| Crystal | Space group | System | Method | Remark | Result |
|---|---|---|---|---|---|
| Sc3AsTe3 | P21/m | (010) surface, 9.9 Å film | GGA-PBEsol | doubtful: the gap is so narrow that the bands may be crossed or inverted | calculated direct band gap 0.116 eV |
| Zn₂Sn₂PBi₃ | C2 | - | LDA | - | electronic density of states near the Fermi level (within about 0.4 eV) 0.120 states/eV per atom |
| In2Al3P4Sb | Cm | (010) surface, 6.1 Å film | HSE | - | valence band maximum below the vacuum level 5.79 eV |
| Ga₂Al₂N₃P | R3m | neutral N-on-P antisite defect, periodic cell with 32 atoms | HSE | - | electronic density of states near the Fermi level (within about 0.4 eV) 0.025 states/eV per atom |